According to ωB97X-D3(BJ), the product complex of the gas-phase silylation Co(tmeda)Cl2 + SiH2Cl2 → Co(SiHCl2)(tmeda)Cl + HCl (quartet; tmeda: tetramethylethylenediamine) has a Co–Cl distance (bond broken in the reaction) of 3.54 Å, a Mayer bond order for the cobalt–chlorine bond that undergoes cleavage in the reaction of 0.08, a H–Si distance (bond broken in the reaction) of 3.82 Å, a Mayer bond order for the hydrogen–silicon bond that undergoes cleavage in the reaction of 0.00, a Co-Si bond distance (bond that forms during the reaction) of 2.38 Å and a Mayer bond order for the cobalt–silicon bond established in the course of the reaction of 0.89.